Calculated properties

Compound	Case	Method	Remark	Absolute height of the 1st of 3 peaks in the oxygen K-edge absorption spectrum [Mb]	Absolute height of the 2nd of 3 peaks in the oxygen K-edge absorption spectrum [Mb]	Oxygen K-edge X-ray absorption cross section at peak 3 of 3 [Mb]
amorphous InGaZnO4	O atom (neighbours Ga at 1.85 Å (which has 4 O), In at 2.13 Å (5 O), In at 2.22 Å (6 O)), defect-free, quenched sample 1, rearranged to a lower form, 1 eV broadening, energy scale calibrated to ZnO's measured peak	r²SCAN with a full core hole	not checked against measurements; a learned potential made the glass	1.23	0.71	0.59